DFT results

crystal, case, functional, remark, "log10(r_net / s⁻¹) per site at 150 °C, competing reactions neglected", "log10(r_net / s⁻¹) per site at 250 °C, competing reactions neglected", "log10(r_net / s⁻¹) per site at 350 °C, competing reactions neglected"
"methylated amorphous SiO2 (a model of SiOCH), with 2.8 Si-CH3 and 1.4 OH per nm²", "reaction O-H* + Ru(EtCp)(NC4H4) → O-Ru(EtCp)* + pyrrole (Ru(EtCp)(NC4H4) = (ethylcyclopentadienyl)(pyrrolyl)ruthenium) at a full inhibitor layer of (dimethylamino)trimethylsilane (bound by SiMe3(NMe2) + H* → SiC3H9* + C2H7N; 0.7 per nm²), 1.45 nm² cell, gas at 10 Pa", transition-state theory on HSE06-D3(BJ)//r2SCAN+rVV10, "not checked against measurements; from a constrained structure, not a true saddle; one patch of a glass that a learned potential made; the slab may have a lower form; the true top may be higher; with estimated vibrations", -14.1, -10.7, -8.5